Compound & Space group & Case & Theory & Remark & Result \\
\hline
cubic rhodium aluminide & #221 & self-supporting film (orientation (110), thickness 0.63 nm), 3 atomic layers, with 8 H atoms/nm² adsorbed in an ordered layer on the top face & DFT-r2SCAN & this method missed its lab check on elements' work functions & electron work function W, mean of the top and bottom sides 4.88 eV \\
a (001) superlattice of anatase TiO2 and SnO2 & - & 3 and 1 cation planes in turn, stress-free, space group P-4m2, the ideal anatase cell's axes a ≤ b & r2SCAN+rVV10 & not checked against measurements & cell length a 3.811 Å; lattice parameter b 3.811 Å; c-axis lattice constant 9.847 Å; volume per f.u. 35.75 Å³ \\
monoclinic zirconium dioxide & #14 & Si-H pair (Si$_{\mathrm{Zr}}$–H$_{\mathrm{i}}$), in its lowest form at each charge & DD-r2SCAN & not checked against measurements & charge-state +1 relaxation volume, Fermi level pinned to the valence band edge 4.9 Å³; relaxation volume ΔV$_{rel}$ of the +1 charge state, Fermi energy at the conduction band edge 5.2 Å³; formation energy shift per percent of tensile biaxial (001) strain, q = +1, at E$_F$ = E$_V$ 113 meV/%; strain derivative of the defect formation energy under uniaxial tension along [100], charge state +1, Fermi level at the VBM 64 meV/% \\
layered hexagonal GaN alloyed with Lu (25% of the cation sublattice), flat layers imposed & - & stress-free, one quasi-random Ga36Lu12N48 cell & r2SCAN+rVV10 & - & average Bader charge of Ga 1.66 e; average Bader charge of Lu 1.96 e; average Bader charge of N -1.74 e \\
interstitial F in amorphous In-Zn oxide (In:Zn = 1:5) & - & at a site where it rests at charge -1 as a fluoride ion, with F bonded to Zn at 2.03 Å, Zn at 2.13 Å, Zn at 2.46 Å, Zn at 2.47 Å, In at 2.63 Å, Fermi level at the conduction band minimum, against ½F2 & HISS & a learned potential made the glass; not checked against measurements; one site in one model; includes a lasting rearrangement of the glass & defect formation energy E^f[X^q] for q = -1 -3.12 eV \\
Si–H bond cleavage by water, assisted by aqueous NH$_3$, in SiH(SiH$_3$)$_2$-H (a cluster model of Si) & - & 3 further explicit waters, etchant at 1 mol/L, associative path & r2SCAN-D4/SMD//B3LYP-D4 & this method missed its lab check; the change with temperature is unreliable & log10 of the Eyring rate constant per bond (s⁻¹) at 80 °C and 1 M etchant 0.2 \\
amorphous In-Zn oxide (In:Zn = 2:1) & - & Zn atom (bonded to 5 O at 1.96 to 2.35 Å), defect-free, quenched sample 2 & LAK on r2SCAN geometries & such values missed their lab check; a learned potential made the glass & electric quadrupole interaction constant C_Q(⁶⁷Zn) 12.0 MHz \\
decomposition of chemisorbed or physisorbed CH$_2$CCH to surface-bound CHCCH and H on Co/Si-terminated CoSi$_2$(110) & - & - & harmonic transition-state theory on RPBE//rev-vdW-DF2 & - & log10 of the forward rate constant in s⁻¹ at 200 °C 2.2; log10 of the forward rate constant in s⁻¹ at 300 °C 4.2; log10 of the forward rate constant in s⁻¹ at 400 °C 5.6; log10 of the reverse rate constant in s⁻¹ at 300 °C, per site at unit coverages 7.8 \\
gas-phase reaction Mo(NtBu)2(Me-amd)2 + NH3 → Mo(NtBu)2(NH2)(Me-amd) + HMe-amd & - & Me-amd: N,N'-dimethylacetamidinato & transition-state theory on ωB97M(2)//ωB97M-V & not checked against measurements; the saddle lies below the separated products; the barrier from the reactants' complex may be much higher & lg(k′/s⁻¹) at 200 °C and 100 Pa coreactant partial pressure, pseudo-first-order -2.0; lg(k′/s⁻¹) at 300 °C and 100 Pa coreactant partial pressure, pseudo-first-order -1.5; lg(k′/s⁻¹) at 400 °C and 100 Pa coreactant partial pressure, pseudo-first-order -1.0 \\
amorphous SiO$_2$ at a free-OH density of 1.4 nm⁻² & - & ligand transfer O* + Htfac → O-H* + tfac* (tfac = trifluoroacetylacetonate), which hands tfac to a top Si atom (originally bonded to 4 O), 1.45 nm² cell & RPBE//r2SCAN+rVV10 & not checked against measurements; one patch of a glass that a learned potential made; the site is in a strained three-membered ring; the surface is metastable, as it has a lower form & intrinsic barrier from the adsorbed state 1.00 eV; transition-state energy relative to the separated reactants 1.18 eV; overall barrier height, max(E$_j$ − E$_i$) for state j after state i 1.18 eV \\
amorphous InGaZnO4 of low density (4.75 g/cm³) & - & O atom (bonded to 2 In, 1 Ga and 1 Zn; 3.42 Å from the defect) at an O vacancy (charge +2; the missing O was bonded to 1 In, 1 Ga and 1 Zn; nearest metals Zn at 1.7 Å, In at 2.3 Å, Ga at 2.3 Å, Ga at 3.3 Å and Zn at 3.5 Å) & HSE06 on r2SCAN geometries & such values missed their lab check; a learned potential made the glass & ¹⁷O QCC (C_Q) 3.27 MHz \\
4H-SiC & P63mc & Li on Si's site, 4H polytype, quasi-cubic (k) Si site, neutral, 3 unpaired electrons, averaged over directions & PBEsol (partly with r2SCAN force constants) + T-matrix and Boltzmann transport & the same calculation in r2SCAN missed its lab check; leaves out scattering by the defect's spin or reorientation; the change in the bonds probably reaches beyond the atoms calculated; rough, as it's largely extrapolated to long waves; from a small supercell, whose images affect the defect strongly & lattice part of the thermal conductivity at room temperature with 1 × 10²¹ defects per cm³ 64.4 W m-1 K-1 \\
surface reaction AlH(ads) → Al(ads) + H(ads) on Co(0001) & - & - & r2SCAN+rVV10//rev-vdW-DF2 & this method puts whole depositions too far uphill & reaction energy with each species adsorbed separately 0.06 eV \\
amorphous In-Ga-Zn oxide (In:Ga:Zn = 2:2:1) & - & In atom (neighbours O at 2.08, 2.09, 2.18, 2.27, 2.27 and 2.27 Å; H at 2.35 Å; nearest metal In at 3.16 Å; 2.35 Å from the defect) at interstitial H (charge 0; as H on metal; nearest metals In at 2.3 Å, Ga at 2.3 Å, In at 2.4 Å, Ga at 2.4 Å and Ga at 2.9 Å) & HSE06 on r2SCAN geometries & a learned potential made the glass; this form is never the stable one in HSE06 & site-projected s spin magnetisation (PAW sphere) -0.005 electrons; p-electron spin moment of the atom within its PAW sphere -0.004 electrons; net spin of d character in the atom's projector augmented-wave sphere 0.003 electrons \\
an O vacancy near the interface of amorphous Al2O3 on amorphous InGa3Zn2O8 & - & 0.3 Å into the amorphous InGa3Zn2O8 from interface 1, total charge +1, reaction: H in the O vacancy → the vacancy + H on a nearby anion & HISS & one path at one site in one model; not checked against measurements & forward activation energy 1.98 eV; reverse activation energy 2.10 eV; ΔE = E$_{final}$ − E$_{initial}$ -0.12 eV \\
2H-molybdenum disulphide & #194 & O-vacancy pair (O$_{\mathrm{S}}$–V$_{\mathrm{S}}$), 2H polytype, at the measured lattice, charge 0, atom: S with 3 Mo at 2.40 to 2.43 Å, 3.1 Å from the defect & PBEsol ΔSCF on r2SCAN geometries & such values missed their lab check, which had only other elements & S 2p core-electron binding energy shift (ΔCEBE) relative to the pristine lattice 0.01 eV \\
HfO$_2$:Ce (Pca2₁, Ce on 12.5% of cation sites) & - & stress-free, one quasi-random Hf28Ce4O64 cell, uniform polarization reversal with oxygen crossing the cation planes, through Pbcm & DFT (LDA) & the same calculation in r2SCAN+rVV10 missed its lab check; real films switch at far lower fields & intrinsic coercive field from the maximum slope of the switching path, forward 17.4 MV/cm; E$_c$,int from the path's maximum slope, backward direction 17.0 MV/cm \\
adsorbed MoCl on Si-terminated Mo$_3$Si(110) & - & - & rev-vdW-DF2 & this method missed its lab check & formation energy relative to Mo(s), HCl(g) and H$_2$(g) -0.79 eV \\
MoO$_2$Cl$_2$ + CO → MoOCl$_2$ + CO$_2$ (O transfer, gas phase) & - & - & transition-state theory with Eckart tunneling on ωB97M-V//ωB97X-D3(BJ) & this method missed its lab check on rates; needs a change of spin, so may be far slower & log10 of the fraction of collisions leading to reaction at 100 °C (singlet path, high-pressure limit) -23.1; log10 of the fraction of collisions leading to reaction at 200 °C (singlet path, high-pressure limit) -19.1; log10 of the fraction of collisions leading to reaction at 300 °C (singlet path, high-pressure limit) -16.5; log10 of the fraction of collisions leading to reaction at 400 °C (singlet path, high-pressure limit) -14.7 \\
anatase TiO2 with 1 In for Ti and 1 V for Ti in 8 formula units & - & lowest arrangement found, stress-free, space group Cmm2, the ideal anatase cell's axes a ≤ b & DFT (LDA) & not checked against measurements; includes local shifts around the defects & average Ti polar off-centering along a 0.000 Å; average b-axis polar displacement of titanium atoms 0.000 Å; mean Ti polar displacement along the c axis 0.011 Å \\
W/2H-WS$_2$ (adatom on a free-standing monolayer, ε$_{xx}$ = ε$_{yy}$ = +2%) & - & - & r2SCAN+rVV10 & the same atoms are lower as another defect; not checked against measurements & neutral defect formation energy referenced to bcc W 6.02 eV; ΔE$_f$, neutral charge state, W-rich conditions 6.02 eV; ΔE$_f$, neutral charge state, S-rich conditions 8.53 eV \\
amorphous 10:1:1 indium-gallium-zinc oxide & - & O atom (neighbours In at 2.11 Å (which has 6 O), In at 2.12 Å (4 O), In at 2.20 Å (5 O), In at 2.20 Å (6 O); 2.68 Å from the defect) at an O vacancy holding one H (charge +1; as H on metal; the missing O was bonded to 4 In; nearest metals In at 2.2 Å, In at 2.2 Å, In at 2.3 Å, In at 2.3 Å and In at 3.4 Å) & DFT-r2SCAN & not checked against measurements; a learned potential made the glass; without the cell's charged background, about 0.2 eV higher per unit of positive charge; with the core hole its sign may differ & initial-state contribution to the O 1s binding energy shift from the average over O atoms in the defect-free film 0.23 eV; initial-state O 1s core-level binding energy shift relative to the same atom in the defect-free structure 0.38 eV \\
gas-phase reaction Nb((CH3)3CN)(N(CH3)2)3 → Nb((CH3)3CN)(N(CH3)2)2 + N(CH3)2 & - & - & a collision-limit estimate on PBE0-D3(BJ) with Lindemann falloff & not checked against measurements & log10 of the upper limit to the rate constant in s⁻¹ at 300 °C in 100 Pa of N$_2$ -10.4 \\
MoOCl$_4$ on clean NiAl(110) & - & coverage 1.08 per nm², intact & r2SCAN+rVV10 & this method missed its lab check; at best metastable, as a reacted form is lower in r2SCAN+rVV10 & energy of adsorption, negative when adsorption is favorable -3.22 eV \\